Simulation summary

formula; space group; case; method; remark; result; observed
Mg4LaSi3; P4/mmm; with the lattice vectors of Mg4LaGa3; HISS; -; average DOS within approximately ±0.2 eV of the Fermi level 0.237 states/eV per atom; -
TiAl3; Pmmm; -; rev-vdW-DF2; -; average DOS within approximately ±0.2 eV of the Fermi level 0.544 states/eV per atom; -
SnSeTe; P-3m1; with the lattice vectors of PtSeTe; r2SCAN+rVV10; -; average DOS within approximately ±0.2 eV of the Fermi level 0.360 states/eV per atom; -
Ti2BC; Amm2; -; rev-vdW-DF2; -; "average DOS within approximately ±0.2 eV of the Fermi level 0.386 states/eV per atom; average v_F 4.085 10⁵ m/s"; -
HfGaAl2; P4/mmm; -; GGA-PBEsol; -; "average DOS within approximately ±0.2 eV of the Fermi level 0.446 states/eV per atom; isotropic shear modulus μ (Hill approximation) 55.84 GPa; E_Hill 142.8 GPa; c11 176.0 GPa; c12 85.06 GPa; c13 73.64 GPa"; -
Ca2CuO3; Immm; -2% uniaxial strain along [100]; MS2; -; average DOS within approximately ±0.2 eV of the Fermi level 0.116 states/eV per atom; -
ZrNiGe2; P4/nmm; -; DFT-LDA; -; average DOS within approximately ±0.2 eV of the Fermi level 0.612 states/eV per atom; -
NbO; Pm-3m; -; DFT-LDA; -; average DOS within approximately ±0.2 eV of the Fermi level 0.389 states/eV per atom; -
BaSrNi2Si2; P4mm; with the lattice vectors of BaCaNi2Si2; HSE; -; average DOS within approximately ±0.2 eV of the Fermi level 0.484 states/eV per atom; -
LaGa6; P4/mmm; -; HSEsol; -; average DOS within approximately ±0.2 eV of the Fermi level 0.148 states/eV per atom; -
AgInGe2O6; R3; -; SCAN+rVV10; -; average DOS within approximately ±0.2 eV of the Fermi level 0.215 states/eV per atom; -
PrAuGe; P6_3mc; -; LDA (VWN); -; "average DOS within approximately ±0.2 eV of the Fermi level 4.201 states/eV per atom; spin polarisation near the Fermi level 97.88 %; highest spin magnetic moment among all atomic sites 2.034 μ_B"; -
AsTe2; C2/m; -; HSE06+D3(BJ); -; average DOS within approximately ±0.2 eV of the Fermi level 0.313 states/eV per atom; -
PdIn4Sb; C2/m; -; HISS+SOC; -; average DOS within approximately ±0.2 eV of the Fermi level 0.350 states/eV per atom; -
Zr2As; I4/mmm; under 8 GPa pressure; r²SCAN; -; average DOS within approximately ±0.2 eV of the Fermi level 0.528 states/eV per atom; -
Mn2RhB2; Cmmm; +3% shear strain between [010] and [001]; vdW-DF-cx; -; "average DOS within approximately ±0.2 eV of the Fermi level 0.687 states/eV per atom; spin polarisation near the Fermi level -11.57 %; highest spin magnetic moment among all atomic sites 2.548 μ_B"; -
PdSi; Pm-3m; -; r²SCAN; -; "average DOS within approximately ±0.2 eV of the Fermi level 0.315 states/eV per atom; average v_F 9.608 10⁵ m/s"; -
Ca2ZnAl6; C2/m; -; optPBE-vdW; -; average DOS within approximately ±0.2 eV of the Fermi level 0.379 states/eV per atom; -
face-centered cubic Pd; -; uniaxially strained by +1.2% along [110]; r²SCAN; -; "average DOS within approximately ±0.2 eV of the Fermi level 2.143 states/eV per atom; average v_F 2.937 10⁵ m/s; Drude plasma energy ħω_p averaged over directions 7.300 eV; direction-averaged ρλ 4.489 10⁻¹⁶ Ω m²; E(ε) − E(0) 0.769 meV atom⁻¹; uniaxial stress (tension positive) 1.260 GPa"; unstrained Pd (Fm-3m): plasma energy 6.5 eV (crystalline, Drude range up to 0.16 eV, damping 0.16 eV, optical)
Ta3PtB4; Pmmm; -; BLYP; -; average DOS within approximately ±0.2 eV of the Fermi level 0.404 states/eV per atom; -
Ti3Pt2NiGa3; P-62m; -; r²SCAN; -; average DOS within approximately ±0.2 eV of the Fermi level 0.564 states/eV per atom; -
L12 TiPd3; Pm-3m; uniaxially strained by -3% along [111]; WC; doubtful: the average over energy may be far from the value at the Fermi level itself, and can even change the other way; "average DOS within approximately ±0.2 eV of the Fermi level 0.574 states/eV per atom; average v_F 2.100 10⁵ m/s"; -
FeB2; P6_3/mmc; -; rVV10; -; average DOS within approximately ±0.2 eV of the Fermi level 0.526 states/eV per atom; -
La2AuO2; I4/mmm; -; optB88-vdW; -; average DOS within approximately ±0.2 eV of the Fermi level 0.355 states/eV per atom; -